Simulation summary

When Sn3Mg2O5 [R3m] is calculated with DFT-PBE, the density ρ is 4.878 g cm⁻³, the mean nearest-neighbor separation is 2.118 angstrom, the unit-cell parameter a is 3.331 angstrom, the c is 51.50 angstrom and the ⟨dNN⟩ (Sn site, 4-fold coordination) is 2.395 angstrom.

Measurements on Si3N4 (P31c) find a density of 3.18 g/cm³ (α, ceramic, sintered) and a = 7.75, c = 5.62 Å (α). We ran DFT-PBE on alpha-Si3N4 [P31c] and found that its density ρ is 3.117 g cm⁻³, its mean nearest-neighbor separation is 1.739 angstrom, its unit-cell parameter a is 7.809 angstrom, its c is 5.660 angstrom and its ⟨dNN⟩ (Si site, 4-fold coordination) is 1.748 angstrom.

We ran DFT-PBEsol on ScBSb2 [Amm2] and found that its density ρ is 6.027 g cm⁻³, its mean nearest-neighbor separation is 2.396 angstrom, its unit-cell parameter a is 20.16 angstrom, its cell length b is 5.602 angstrom, its c is 5.843 angstrom and its average distance from the Sb site to its first coordination shell is 2.265 angstrom.

We ran DFT-PBEsol on Hf2CN [R-3m] and found that its density ρ is 13.48 g cm⁻³, its mean nearest-neighbor separation is 2.254 angstrom, its unit-cell parameter a is 3.222 angstrom, its c is 31.48 angstrom and its ⟨dNN⟩ (Hf site, 6-fold coordination) is 2.277 angstrom.

When PbSnBa2O6 [Fm-3m] (biaxially strained by +0.8% in the (110) plane) is calculated with DFT-PBEsol, the density ρ is 7.723 g cm⁻³, the mean nearest-neighbor separation is 2.248 angstrom, the minimum distance from O to its nearest neighbors is 2.057 angstrom, the longest O bond length in the first coordination shell is 2.166 angstrom and the out-of-plane strain ε⊥ for the (110) orientation is -0.529 %.

We ran DFT-PBEsol on KYPb2O6 [I-42m] and found that its density ρ is 7.479 g cm⁻³, its mean nearest-neighbor separation is 2.237 angstrom, its unit-cell parameter a is 5.742 angstrom, its c is 8.597 angstrom and its ⟨dNN⟩ (Pb site, 6-fold coordination) is 2.158 angstrom.

We ran DFT-PBEsol on spinel Co2ZnS4 and found that its density ρ is 4.849 g cm⁻³, its mean nearest-neighbor separation is 2.243 angstrom, its unit-cell parameter a is 9.485 angstrom and its ⟨dNN⟩ (Co site, 6-fold coordination) is 2.231 angstrom.

When Cd2AsPTe6 [P31m] is calculated with PBE+D3(BJ), the density ρ is 6.124 g cm⁻³, the mean nearest-neighbor separation is 2.603 angstrom, the unit-cell parameter a is 7.025 angstrom, the c is 6.955 angstrom and the ⟨dNN⟩ (As site, 5-fold coordination) is 2.828 angstrom.

We ran DFT-PBEsol on Sn2PbSi2 [R3m] and found that its density ρ is 5.643 g cm⁻³, its mean nearest-neighbor separation is 2.618 angstrom, its unit-cell parameter a is 4.343 angstrom, its c is 54.12 angstrom and its ⟨dNN⟩ (Pb site, 4-fold coordination) is 2.758 angstrom.

When Ir2PdPtSi4 [Pm] is calculated with DFT-PBE, the density ρ is 11.13 g cm⁻³, the mean nearest-neighbor separation is 2.422 angstrom, the unit-cell parameter a is 5.475 angstrom, the cell length b is 3.564 angstrom, the c is 6.101 angstrom and the interaxial angle β in the conventional cell is 90.69 deg.

When InAg [Cmmm] is calculated with DFT-PBEsol, the density ρ is 9.227 g cm⁻³, the mean nearest-neighbor separation is 2.836 angstrom, the unit-cell parameter a is 3.090 angstrom, the cell length b is 5.453 angstrom, the c is 4.756 angstrom and the ⟨dNN⟩ (In site, 10-fold coordination) is 3.006 angstrom.

When NiSb (P63/mmc) is measured, a = 3.942, c = 5.155 Å (breithauptite, niccolite type, 298 K, X-ray diffraction). When NiSb (hexagonal, P63/mmc) is measured, the density is 8.23 g/cm³. When NiSb [P63/mmc] (wurtzite starting geometry) is calculated with DFT-r2SCAN, the density ρ is 7.213 g cm⁻³, the mean nearest-neighbor separation is 2.497 angstrom, the unit-cell parameter a is 4.325 angstrom, the c is 5.130 angstrom and the min. NN distance for Ni is 2.497 angstrom.

We ran DFT-PBE on In2GaAlP4 [Pmm2] and found that its density ρ is 3.980 g cm⁻³, its mean nearest-neighbor separation is 2.444 angstrom, its unit-cell parameter a is 4.042 angstrom, its cell length b is 8.087 angstrom, its c is 5.746 angstrom and its ⟨dNN⟩ (P site, 4-fold coordination) is 2.482 angstrom.

As measured, CaSi2 (C12, R-3m) has a density of 2.5 g/cm³. We ran DFT-r2SCAN on CaSi2 [P4132] and found that its density ρ is 2.486 g cm⁻³, its mean nearest-neighbor separation is 2.606 angstrom, its unit-cell parameter a is 6.359 angstrom and its ⟨dNN⟩ (Ca site, 8-fold coordination) is 3.180 angstrom.

When Zr5C2O3 [R-3m] is calculated with DFT-PBEsol, the density ρ is 7.192 g cm⁻³, the mean nearest-neighbor separation is 2.269 angstrom, the unit-cell parameter a is 3.283 angstrom, the c is 39.19 angstrom and the ⟨dNN⟩ (O site, 6-fold coordination) is 2.307 angstrom.

We ran DFT-PBE on Ag2NiPd [Pmmm] (AFM stacking of FM (001) layers) and found that its density ρ is 10.24 g cm⁻³ and its mean nearest-neighbor separation is 2.744 angstrom.

We ran DFT-PBEsol on Cd4SeTe3 [Pm] and found that its density ρ is 5.806 g cm⁻³, its mean nearest-neighbor separation is 2.723 angstrom, its unit-cell parameter a is 7.391 angstrom, its cell length b is 4.514 angstrom, its c is 7.813 angstrom and its interaxial angle β in the conventional cell is 90.03 deg.

When CrNb3C2N2 [Cm] is calculated with DFT-PBEsol, the density ρ is 7.726 g cm⁻³, the mean nearest-neighbor separation is 2.119 angstrom, the unit-cell parameter a is 7.506 angstrom, the cell length b is 2.933 angstrom, the c is 7.514 angstrom and the interaxial angle β in the conventional cell is 95.91 deg.

We ran DFT-PBE on Nb2BiNaO6 [P4mm] and found that its density ρ is 6.368 g cm⁻³, its mean nearest-neighbor separation is 2.126 angstrom, its unit-cell parameter a is 5.767 angstrom, its c is 4.028 angstrom and its ⟨dNN⟩ (Nb site, 6-fold coordination) is 2.032 angstrom.

We ran DFT-PBEsol on Ti2SrCaO6 [Fm-3m] and found that its density ρ is 4.583 g cm⁻³, its mean nearest-neighbor separation is 2.094 angstrom, its unit-cell parameter a is 7.736 angstrom and its ⟨dNN⟩ (Ca site, 12-fold coordination) is 2.735 angstrom.

In experiments on BaGeO3 (hexagonal), the density is 4.73 g/cm³. When BaGeO3 [R32] is calculated with DFT-PBE, the density ρ is 5.881 g cm⁻³, the mean nearest-neighbor separation is 2.089 angstrom and the c is 13.68 angstrom.

We ran DFT-PBE on AlAgTi [P3m1] and found that its density ρ is 5.971 g cm⁻³, its mean nearest-neighbor separation is 2.838 angstrom, its unit-cell parameter a is 2.884 angstrom, its c is 7.053 angstrom and its ⟨dNN⟩ (Ag site, 12-fold coordination) is 2.897 angstrom.

We ran DFT-PBE on InB5N6 [P3m1] and found that its density ρ is 4.698 g cm⁻³, its mean nearest-neighbor separation is 1.631 angstrom, its unit-cell parameter a is 2.600 angstrom, its c is 15.27 angstrom and its ⟨dNN⟩ (In site, 4-fold coordination) is 2.522 angstrom.

When ScYAlN3 [P3m1] is calculated with DFT-PBEsol, the density ρ is 4.992 g cm⁻³, the mean nearest-neighbor separation is 2.210 angstrom, the unit-cell parameter a is 3.180 angstrom, the c is 7.704 angstrom and the ⟨dNN⟩ (Y site, 6-fold coordination) is 2.340 angstrom.